Calculated properties

[HISS] PbN3Cl (P21/m, No. 11), uniaxial strain ∥ [001]: +2.4%, transverse dimensions constant: calculated direct band gap = 4.201 eV
[HSE] WMoSiGe3 (Cm, No. 8) (remark: without LO-TO splitting): maximum zone-center phonon frequency (no LO-TO splitting) = 364 cm-1
[r²SCAN] CMn2 (P-3m1): lowest zone-center optical phonon frequency (negative if imaginary) = 198.5 cm-1
[GGA-PBEsol] Cs2ThPbS4 (P2/m, No. 10): bulk modulus B_0 = 40 GPa